Simulation summary

Q: What does MACE-MPA-0 (machine-learned potential) give for orthorhombic RbScGaF7 [#38] (ε_[001] = +1.2%, uniaxial)?
A: The energy relative to the unstrained cell is 0.490 meV/atom and the uniaxial stress, positive in tension is 0.913 GPa.

Task: estimate the SOGGA result for rhombohedral MgZnBi4Se8 [#160].
Answer: hole mass (harmonic mean over directions) 0.586 m_e

Task: estimate the TASK result for trigonal W2MoSe4Te2 [#156] ((0001) plane strained biaxially by -0.75%).
Answer: theoretical smallest direct gap 1.117 eV

Q: What does MACE-MPA-0 (machine-learned potential) give for hexagonal CrCo [#187]?
A: The energy relative to the P4/mmm structure is 69.87 meV/atom.

Q: What does GGA-PBEsol give for rhombohedral SrSiF6 [#148] (at the lattice parameters of SrGeF6)?
A: The mean distance to the nearest neighbour is 1.788 Å and the mean distance from the Si site to its 6 nearest neighbours is 1.699 Å.

Task: estimate the HSE06+D3(BJ) result for monoclinic In4S2Se3Te [#6] (at p = 4.5 GPa).
Answer: theoretical band gap 0.33 eV

Task: estimate the PBEsol+DMFT result for tetragonal Lu3Co2Zn [#123] (at the lattice parameters of Y3Co2Zn).
Answer: largest lasting moment of a d shell in the paramagnet 0.403 μB, largest instantaneous moment of a d shell 1.493 μB and mass enhancement of the quasiparticles 1.748

Task: estimate the WC result for CsK2Au3Sb2 [R-3m].
Answer: elastic constant C13 15.74 GPa, elastic constant C33 40.43 GPa, elastic constant C44 14.71 GPa, Poisson's ratio (Hill average) 0.275, longitudinal speed of sound in a polycrystal 2.304 km/s and transverse speed of sound in a polycrystal 1.284 km/s

Q: What does GGA-PBEsol give for triclinic Cu2InAlS2Se2 [#1] (at p = 1.5 GPa)?
A: The volume is 20.6 Å³/atom.

Q: What does LDA+U give for monoclinic MgVSbO6 [#8]?
A: The volume is 11.4 Å³/atom.

Task: estimate the PET-OMAD-S+D3(BJ) (machine-learned potential) result for SnPtSSe3 [Cm] (remark: doubtful: it relaxed to a cell whose proportions differ from the given one's by over 8%).
Answer: lowest optical phonon at the zone centre (negative if imaginary) 81.62 cm⁻¹

Q: What does GGA-PBEsol give for orthorhombic YAgAl [#62]?
A: The lowest optical phonon at the zone centre (negative if imaginary) is 69.36 cm⁻¹.

Q: What does TM give for rhombohedral TaTi3Si4C8 [#160]?
A: The density of states within about 0.4 eV of the Fermi level is 0.173 states/eV per atom.

Task: estimate the HSE result for monoclinic CoNi3In2 [#8].
Answer: theoretical band gap 0.00 eV

Task: estimate the PET-OMAD-S (machine-learned potential) result for orthorhombic ordered Ta0.5Nb0.5Al3 [#65].
Answer: shear modulus (Hill average) 86.24 GPa, Young's modulus (Hill average) 209.0 GPa, highest zone-centre vibration of the computed cell 378.4 cm⁻¹, energy relative to the P4/mmm order -0.516 meV/atom, Poisson's ratio (Hill average) 0.212 and longitudinal speed of sound in a polycrystal 6.381 km/s

Q: What does LDA give for monoclinic CoAgCu2 [#10]?
A: The lowest optical phonon at the zone centre (negative if imaginary) is 86.81 cm⁻¹.

Task: estimate the GGA-PBEsol result for orthorhombic Pd2Pt6Ga [#44].
Answer: volume 14.7 Å³/atom

Task: estimate the rVV10 result for triclinic C6F8O4 [#2].
Answer: lowest optical phonon at the zone centre (negative if imaginary) 49.65 cm⁻¹

Task: estimate the r²SCAN result for Na2SrMnP2O8 [P-3m1].
Answer: formation energy -2.67 eV/atom

Q: What does r²SCAN give for triclinic Sb4Ta2O11 [#2]?
A: The hole mass (harmonic mean over directions) is 2.415 m_e.

Task: estimate the PET-OMat-S (machine-learned potential) result for tetragonal ZnAl2Se2S2 [#81] (remark: without LO-TO splitting).
Answer: highest zone-center phonon 431 cm-1

Task: estimate the TASK result for TiC [P-6m2] (on the lattice of WC).
Answer: density of states within about 0.2 eV of the Fermi level 0.162 states/eV per atom and mean Fermi velocity 3.095 10⁵ m/s

Q: What does MS2 give for orthorhombic InGa3AsBi3 [#38]?
A: The theoretical band gap is 0.00 eV.

Q: What does HSE give for trigonal RbFeGaF6 [#149]?
A: The magnetic moment is 0.44 μB/atom.